Within r²SCAN, orthorhombic GePbSi4 (Imm2) is found to have a mean atomic volume of 23.3 Å³ per atom.
Within MACE-MPA-0 (machine-learned potential), orthorhombic S2Sn (Pbcn) is found to have a mean atomic volume of 22.9 Å³ per atom.